DFT results

A neutral Si vacancy (site 1 of 3) in TiRu6Si5 (space group C2/m) (36-atom cell) was studied in DFT (r2SCAN), where its electronic density of states near the Fermi level (within about 0.4 eV) equals 0.203 states/eV per atom. Within r²SCAN+D3(BJ)-ATM, C substituting for As in Sb2AsS2 (space group C2/m) (1 in 6) is found to have a ΔE$_{sub}$ of 3.21 eV. A neutral S vacancy (site 1 of 5) in a sheet of Ta2Mo3S10 (30-atom cell, from the pure elements) was studied in DFT (PBEsol) (remark: doubtful: it relaxed to a cell whose proportions differ from the given one's by over 8%), where its ΔE$_{f}$ equals 3.00 eV. Within hybrid DFT (HSE06), the (010) surface of AgGa2Al3 (space group C2/m) (8.7 Å film) is found to have a calculated electronic band gap of 0.00 eV. Nickel substituting for copper (Ni$_{\mathrm{Cu}}$) in infinite-layer CuSrO$_{2}$ (1-in-8 replacement) was studied in DFT (PBEsol), where its electronic density of states near the Fermi level (within about 0.4 eV) equals 0.379 states/eV per atom and its maximum local spin moment equals 0.344 μB. A neutral missing calcium atom (v$_{\mathrm{Ca}}$) in PdCa$_{3}$Ba (space group No. 221) (35-atom supercell) was studied in DFT (PBEsol), where its electronic density of states near the Fermi level (within about 0.4 eV) equals 0.902 states/eV per atom. RhIr$_{3}$V$_{6}$ (space group No. 38) was studied in MACE-MPA-0 (machine-learned potential), where its bulk modulus K equals 204 GPa. Within mBEEF, sulfur substituting for selenium (S$_{\mathrm{Se}}$) (next to 2 Sn and 1 V) in a sheet of SnVSe$_{4}$ (6.25% S doping) is found to have a workfunction of 6.18 eV. A 2D sheet of ZrHfS$_{2}$Se$_{2}$ (space group No. 12) (1 layer thick) was studied in rVV10, where its hole effective mass (harmonic mean over directions) equals 0.221 mₑ. Within r²SCAN+D3(BJ), Zr substituting for Ta in TaB (space group Cmcm) (1 in 14) is found to have an electronic density of states near the Fermi level (within about 0.4 eV) of 0.180 states/eV per atom. Within DFT (r2SCAN), BiBaLiI$_{6}$ (space group No. 149) (remark: doubtful) is found to have a hole effective mass (harmonic mean over directions) of 2.285 mₑ. Within DFT-LDA, Al substituting for Ga in BaMgZnGa2 (space group I-4m2) (25% Al) is found to have an electronic density of states near the Fermi level (within about 0.4 eV) of 0.497 states/eV per atom. A neutral iodine antisite on the tellurium site (I$_{\mathrm{Te}}$) in K$_{2}$TeBr$_{4}$I$_{2}$ (space group No. 12) (36-atom simulation cell, with respect to the elemental phases) was studied in r²SCAN+rVV10, where its ΔE$_{f}$ equals 2.38 eV. Within DFT (r2SCAN), the (110) surface of GaCoRuV (space group No. 216) (slab thickness = 6.2 Å) (remark: doubtful) is found to have a workfunction of 4.70 eV. NiRuW$_{2}$ (space group No. 139) was studied in rev-vdW-DF2, where its electronic density of states near the Fermi level (within about 0.2 eV) equals 0.491 states/eV per atom and its average Fermi velocity equals 6.272 10⁵ m/s. ordered TaTe$_{0.75}$S$_{1.25}$ (space group No. 6) was studied in PET-OMAD-S (machine-learned potential) (remark: doubtful: it includes the strain energy of another functional's geometry), where its E$_{f}$ equals -0.82 eV/atom. In2AlGa3As4Sb2 (space group P1) was studied in r²SCAN+rVV10, where its m$_{e}$* equals 0.05 mₑ. A 2D sheet of CuPdBr$_{6}$ (space group No. 12) (1 layer thick) was studied in DFT-LDA (remark: doubtful: it includes the strain energy of another functional's geometry), where its E$_{f}$ equals -0.49 eV/atom. The (100) surface of VPd (space group P4/nmm) (9.2 Å film) was studied in PBEsol+SOC, where its net magnetic moment μ equals 0.32 μB per atom. Within vdW-DF-cx, Al$_{4}$FeV$_{3}$Mn$_{8}$ (space group No. 221) (remark: doubtful: it includes the strain energy of another functional's geometry) is found to have an E$_{f}$ of -0.26 eV/atom. L12 GaFe$_{3}$ was studied in DFT (r2SCAN), where its electronic density of states near the Fermi level (within about 0.4 eV) equals 0.452 states/eV per atom, its spin polarization ratio near the Fermi energy equals -45.62 % and its maximum local spin moment equals 2.594 μB. In experiments on GaFe3 (Fm-3m), the ordered moment is 2.18 μB (for Fe, 298 K, site D). Ba4LiCu2AgAs4 (space group Cm) was studied in DFT (PBEsol), where its Ba$_{2}$LiCuAs$_{2}$–Ba$_{2}$CuAgAs$_{2}$ mixing energy (Amm2 endmembers as reference) equals -7.193 meV atom⁻¹. Hg substituting for Ag in Ag2CdSnS3Se (space group Cm) (1 in 8) was studied in hybrid DFT (HSE06), where its calculated largest energy gap near the Fermi level equals 0.835 eV and its calculated energy gap between occupied and unoccupied states equals 0.000 eV. Within PET-OMat-S (machine-learned potential), Zn substituting for Al (next to 2 As and 2 P) in Ga3Al4P2As5 (space group I-4m2) (1 in 8) is found to have a ΔE$_{sub}$ of 1.02 eV. Within DFT-LDA, GaPd$_{2}$MgSr (space group No. 119) (remark: doubtful: it includes the strain energy of another functional's geometry) is found to have an E$_{f}$ of -0.63 eV/atom. Hf6ZnSn2 (space group P-62m) was studied in DFT (PBEsol), where its electronic density of states near the Fermi level (within about 0.2 eV) equals 0.792 states/eV per atom, its modulus of rigidity (Hill average) equals 65.45 GPa, its polycrystalline Young's modulus (Hill) equals 167.1 GPa, its C11 equals 216.8 GPa, its C12 equals 81.56 GPa and its C13 equals 94.49 GPa. CoMnV$_{6}$ (space group No. 123) was studied in r²SCAN-L, where its electronic density of states near the Fermi level (within about 0.4 eV) equals 0.899 states/eV per atom. CoNb$_{3}$C$_{4}$ (space group No. 221) was studied in DFT (PBEsol), where its average volume per atom equals 10.5 Å^3/atom. Within DFT (PBEsol), ordered Ge$_{2.5}$Si$_{2.5}$C (space group No. 1) is found to have an electronic density of states near the Fermi level (within about 0.4 eV) of 0.183 states/eV per atom. Within vdW-DF2, PdWV (space group No. 129) (remark: doubtful: it includes the strain energy of another functional's geometry) is found to have a V$_{2}$Pd–W$_{2}$Pd mixing energy (P4/nmm endmembers as reference) of 30.54 meV atom⁻¹. Within hybrid DFT (HSE06), silicon substituting for arsenic (Si$_{\mathrm{As}}$) (6-fold site) in ZnCaSrAs$_{2}$ (space group No. 36) (1-in-12 replacement) is found to have a calculated largest energy gap near the Fermi level of 1.045 eV and a calculated energy gap between occupied and unoccupied states of 0.000 eV. Ge$_{3}$As$_{2}$Sb (space group No. 12) was studied in r²SCAN+D3(BJ), where its E$_{f}$ equals 0.00 eV/atom.